r2SCAN+rVV10 run on H-covered silicon (001) surface with 2×1 periodicity, apart from the reaction site, containing one As atom in the nearest like top-layer site not bonded to the reaction site, reaction SiH2Cl2(g) → SiH2Cl* + Cl* (dissociative adsorption) at the two atoms of one dimer (bare Si and bare Si), no As–H bond, A = 2.36 nm² (remark: not checked against measurements) finished: energy of adsorption before reaction, with negative values for bound states = -0.41 eV, reaction energy ΔE, separated reactants → product = -2.42 eV
DD-RSH-CAM run on zinc-blende CdS in F-43m, interstitial Cr finished: dNN(Cr–S) at q = +2 = 2.41 Å, dNN(Cr–S) at q = +1 = 2.54 Å
r2SCAN+rVV10//rev-vdW-DF2 run on BHCl* → BH* + Cl* on Rh(111) (remark: not checked against measurements; the slab's lower magnetic state isn't used) finished: reaction energy with each species adsorbed separately = -0.98 eV
RPBE//rev-vdW-DF2 run on the reaction CH3CN* + O* → CH2CN* + OH* on Cu(111) (remark: not checked against measurements) finished: reaction energy with each species adsorbed separately = 0.31 eV
r2SCAN run on Ga dangling bond back-bonded to three N atoms near the interface of SiO2 on the polar faces of Al0.25Ga0.75N, 0.6 Å into the Al0.25Ga0.75N from interface 1, the metal face, (0001), of Al0.25Ga0.75N against SiO2, total charge 0, reaction: Ga• + HF → Ga-F + H (remark: one path at one site in one model; the released atom ends up bonded, not free; an end point may not be fully relaxed; the path dips below its end; not checked against measurements) finished: total-energy change from initial to final state = -1.08 eV
PBEsol ΔSCF on r2SCAN+rVV10 geometries run on unpassivated silicon (100) in the p(2×2) tilted-dimer structure, O atom (bonded to C and Si, and to Si of the surface) of intact adsorbed Si(OEt)4, θ = 0.85 nm⁻² (remark: not checked against measurements; at best metastable, as a reacted form is lower) finished: O 1s XPS chemical shift with respect to gaseous tetraethyl orthosilicate (O bonded to C and Si) = 1.21 eV
r2SCAN on r2SCAN+rVV10 geometries run on SiO2 (amorphous, dried, strained and exposed Si, free OH: 1.4/nm²), reacted AlMe3 (split into C2H6Al (on O) and CH3 (on Si)), θ = 0.69 nm⁻² (remark: one small patch, and a learned potential made the glass; the surface is metastable, as it has a lower form; other products may be lower) finished: ΔE_vac relative to the adsorbate-free surface = -0.01 eV
r2SCAN run on In-Zn-O in the amorphous phase (In:Zn at. ratio 2:1), In atom (neighbours O at 2.10, 2.11, 2.21, 2.25 and 2.35 Å; nearest metal Zn at 3.09 Å; 2.03 Å from the defect) at an O vacancy holding one H (charge 0; as H on metal; the missing O was bonded to 3 In; nearest metals In at 2.0 Å, In at 2.0 Å, In at 2.7 Å, In at 3.4 Å and In at 3.5 Å) (remark: a learned potential made the glass; it may ionize in a larger cell; this form is never the stable one in HSE06) finished: Ns↑ − Ns↓ in the atom's PAW sphere = 0.024 electrons, p contribution to the atom's net spin in its projector augmented-wave (PAW) sphere = 0.020 electrons, spin-up minus spin-down d occupation in the atom's PAW sphere = 0.007 electrons
HSE06-D3(BJ)//r2SCAN+rVV10 with a CCSD(T) cluster correction run on Si(001)-(2×1)-H surface, reaction Cl(g) + H* → HCl(g) (abstraction by a radical) at a surface Ge atom next to Si, cell cross-section 2.36 nm² parallel to the surface (remark: r2SCAN+rVV10 missed its lab check on barriers; no saddle was found) finished: overall energy barrier including desorption (largest rise from any state to a later one) = 0.19 eV
HSE06 (partly with r2SCAN force constants) + T-matrix and Boltzmann transport run on zinc-blende gallium arsenide, point defect Pb_Ga, 1×10²⁰ cm⁻³ of defects in the +1 charge state, neglecting phonon-carrier scattering (remark: the same calculation in r2SCAN missed its lab check on dopants that give free carriers; the defect's scattering is probably a little low; from a small supercell, whose images affect the defect strongly) finished: lattice thermal conductivity at 300 K with a boundary scattering length of 20 nm = 5.93 W m-1 K-1, lattice thermal conductivity at 300 K with a boundary scattering length of 100 nm = 11.4 W m-1 K-1, lattice thermal conductivity at 300 K with a boundary scattering length of 1000 nm = 18.3 W m-1 K-1
PBEsol run on perovskite modification of SrTiO3, epitaxial (001) film, -2% in-plane biaxial strain, I4cm symmetry, axes apc ≤ bpc (remark: not checked against measurements; the cell is polar, so this may be a frozen ferroelectric's response; omits the quantum motion that keeps real SrTiO3 non-polar) finished: formal-charge ionic polarization = 16.3 μC/cm²
PBE0-D3(BJ)//ωB97X-D3(BJ) run on gaseous YCl2(NHMe), name: dichloro(methylamido)yttrium (remark: not checked against measurements) finished: IP_vert = 8.95 eV, adiabatic ionisation potential (AIP) = 8.21 eV, electron affinity (vertical) = 0.89 eV, adiabatic electron affinity (AEA) = 1.02 eV, first VDE of the corresponding monoanion = 1.21 eV
one-shot HSE06 on r2SCAN+rVV10 orbitals and geometries run on 6-cation-layer free-standing (10-10) slab of hexagonal wurtzite ZnO (P63mc), lattice relaxed parallel to the surface, original as-cut areas, both faces bare (remark: not checked against measurements; the k-mesh can miss a band edge) finished: E_vac − E_CBM(bulk) averaged over both faces = 4.71 eV
r2SCAN run on non-crystalline In–Ga–Zn oxide with [In]:[Ga]:[Zn] = 1:1:4, Ga atom (bonded to 4 O; 3.76 Å from the defect) at an O vacancy holding one H (charge +1; as H on metal; the missing O was bonded to 1 In, 1 Ga and 1 Zn; nearest metals In at 1.8 Å, Zn at 2.5 Å, Ga at 2.6 Å, In at 3.2 Å and Zn at 3.4 Å) (remark: not checked against measurements; a learned potential made the glass; without the cell's charged background, about 0.2 eV higher per unit of positive charge; with the core hole its sign may differ) finished: Ga 1s binding energy shift without final-state effects, relative to the Ga average in the defect-free film = 0.05 eV, initial-state Ga 1s core-level binding energy shift relative to the same atom in the defect-free structure = 0.25 eV
r2SCAN run on tantalum trialuminide (TaAl3) in I4/mmm, (001)-oriented surface, D022 structure, 17.0 Å slab, relaxed in the 1×1 cell, cut between atomic planes 2.12 Å apart, with Al outermost on one side and Ta and Al on the other finished: WF (on the side cut with Al outermost) = 4.27 eV, WF (on the side cut with Ta and Al outermost) = 4.54 eV
r2SCAN-D4//ωB97X-D3(BJ) run on gas-phase DEA reaction GaCl(OH2) + e⁻ → Ga(OH2) + Cl⁻ (remark: not checked against measurements) finished: thermochemical threshold Eth(0 K) = 1.31 eV
r2SCAN+rVV10 run on slab model of the monoclinic ZrO2 (-111) surface (P21/c, free-standing, 4 cation layers), bare surfaces (remark: not checked against measurements; the k-mesh can miss a band edge) finished: ionization energy averaged over both surfaces = 6.84 eV, mean of the top- and bottom-surface EAs = 2.87 eV, calculated bandgap energy (counting any surface states) = 3.97 eV
r2SCAN+rVV10//rev-vdW-DF2 run on the reaction MoO2Br2* + Al* → MoO2Br* + AlBr* on Mo(321) (remark: the same calculation in rev-vdW-DF2 missed its lab check; the barrier may be too low, as DFT didn't follow the whole path) finished: ΔE‡ from the separately adsorbed reactants = 0.63 eV
HSE06 run on an adatom of Zr on free-standing monolayer 1T-ZrS2 (remark: such sites, shapes and spins missed their lab check) finished: total spin moment, charge state +1 = 3 μB, total spin moment, charge state -1 = 1 μB, total spin moment, charge state -2 = 0.0 μB
r2SCAN run on non-crystalline In–Ga–Zn oxide with [In]:[Ga]:[Zn] = 4:2:3, In atom (neighbours O at 2.06, 2.08, 2.17, 2.19 and 2.24 Å; nearest metal In at 3.09 Å; 2.48 Å from the defect) at interstitial H (charge 0; as H on metal; nearest metals In at 2.0 Å, In at 2.2 Å, Ga at 2.3 Å, In at 2.5 Å and In at 3.3 Å) (remark: a learned potential made the glass; this method's Ga and In couplings were 30 to 70% too small in two measured radicals; the isotropic part lacks core polarization; this form is never the stable one in HSE06) finished: ¹¹⁵In isotropic hyperfine coupling constant = -60.6 MHz, ¹¹⁵In HFCC (smallest-magnitude principal component) = -58.8 MHz, intermediate-magnitude principal value of the ¹¹⁵In hyperfine tensor = -60.7 MHz, largest-magnitude principal value of the ¹¹⁵In hyperfine tensor = -62.4 MHz
PBE0-D3(BJ)//ωB97X-D3(BJ) run on gaseous Si(NHtBu)⁻, triplet, anion of: (tert-butylamido)silicon (remark: the singlet is spin-contaminated, so the true gap may differ much; a ground state's spin is unsure; the ion is at best metastable) finished: triplet-to-singlet electronic energy change = 0.08 eV
HSE06 ΔSCF on r2SCAN+rVV10 geometries run on hydroxylated monoclinic HfO2(-111), with 2.3 terminal OH and 2.3 bridging OH per nm², surface Hf atom (bonded to 6 O, and to Cl of the adsorbate; 1.9 Å below the adsorbate-free surface's top heavy atom) beside intact adsorbed HCl, coverage 0.76 per nm² (remark: its lab check passed, but had no case like this; at best metastable, as a reacted form is lower; less sure for a transition metal in a compound) finished: binding energy offset of the hafnium 4f7/2 photoemission peak from the substrate's own peak = 0.24 eV
ωB97M(2)//PBE0-D3(BJ) run on gas-phase reaction SiCl3(NH2) → SiCl2(NH2) + Cl finished: bond dissociation enthalpy at 298 K = 466.4 kJ/mol
PBEsol ΔSCF on r2SCAN geometries run on 4H-silicon carbide, F_i–O_i center, 4H polytype, charge -1, on the C site with 4 Si at 1.88 to 1.90 Å, atom: Si with 1 O at 1.63 Å, 1 F at 1.86 Å and 3 C at 1.89 to 1.91 Å, 1.6 Å from the defect (remark: such values missed their lab check; the frozen core may make Si's shifts 10 to 20% too large) finished: Si 2p XPS chemical shift vs. the equivalent site in the defect-free crystal = -0.06 eV, Si 2p core-level binding energy shift relative to the average over Si sites in the perfect crystal = -0.04 eV
ωB97M-V//ωB97X-D3(BJ) run on gaseous GaCl(NMe3), name: chloro(trimethylamine)gallium finished: cation relaxation energy (E_relaxed − E_neutral geometry) = -0.68 eV
PBEsol run on structurally amorphous Co65Al35, melt-quenched, begun with parallel moments (remark: one sample is partly crystalline; a learned potential made the glass) finished: typical Al–Al nearest-neighbor distance = 2.67 Å, typical distance from Al to its nearest Co neighbor = 2.36 Å, typical Co–Co nearest-neighbor distance = 2.33 Å
r2SCAN run on Rh7B3 in P63mc, r²SCAN geometry finished: areal ballistic conductance for transport normal to the (0001) plane = 0.470 ×10¹⁵ S/m², areal ballistic conductance for transport normal to the (10-10) plane = 0.523 ×10¹⁵ S/m², areal ballistic conductance for transport normal to the (11-20) plane = 0.522 ×10¹⁵ S/m², areal ballistic conductance for transport normal to the (10-11) plane = 0.516 ×10¹⁵ S/m²
optB88-vdW//rev-vdW-DF2 run on elementary step SiH3CH3* → SiH2CH3* + H* on the Si-terminated (210) surface of HfSi (cell with b < c < a) (remark: the same calculation in rev-vdW-DF2 missed its lab check) finished: activation barrier relative to the adsorbed reactant = 0.21 eV, apparent activation barrier, referenced to the gas-phase reactant = -0.99 eV
rev-vdW-DF2 run on atomic Cl adsorbed on Si-terminated CoSi2(111) precovered with 2.0 Co(Cp) per nm², 1.49 nm² of surface per periodic cell (remark: this method missed its lab check on clean surfaces; the clean surface's cell may differ in width) finished: coverage-induced change in adsorption energy from the clean surface (positive if weaker) = -0.45 eV
r2SCAN run on amorphous In-Ga-Zn oxide (In:Ga:Zn = 1:3:2), In atom (bonded to 6 O at 2.09 to 2.41 Å), defect-free, quenched sample 3 (remark: such values missed their lab check, which had only other elements; a learned potential made the glass; the sign means little, as η is near 1) finished: ¹¹⁵In quadrupolar coupling constant C_Q = -84 MHz, EFG asymmetry parameter η = 0.99
ωB97M-V/SMD//B3LYP-D4 run on aqueous cleavage of the B-O bond of B(OH)2-OPO(OH)2 (a cluster model of borophosphosilicate glass) by HF2⁻, 3 additional explicit water molecules, 1 M etchant, associative mechanism (remark: this method missed its lab check) finished: reactant complex (RC) electronic energy relative to infinitely separated reactants = -88.7 kJ/mol, TS1 electronic energy relative to infinitely separated reactants (B-F bond forming, H transferring) = -61.9 kJ/mol, adduct-intermediate electronic energy measured from the reactants at infinite separation = -110.3 kJ/mol, Eel(TS2, B–O cleavage) − Eel(separated reactants) = -78.3 kJ/mol, electronic energy of the post-reaction complex with respect to the separated reactants = -100.8 kJ/mol
transition-state theory on r2SCAN+rVV10 run on clean Si(001)-2×1, reaction Te (adatom) + Si (top layer) → Te (top layer) + Si (adatom) (an adatom's exchange into the top layer), 2.36 nm² cell (remark: not checked against measurements; a structure isn't fully relaxed) finished: base-10 logarithm of the barrier-crossing rate constant in s⁻¹ at 400 °C = -1.5, base-10 logarithm of the barrier-crossing rate constant in s⁻¹ at 600 °C = 1.8, base-10 logarithm of the barrier-crossing rate constant in s⁻¹ at 800 °C = 3.9, base-10 logarithm of the barrier-crossing rate constant in s⁻¹ at 1000 °C = 5.4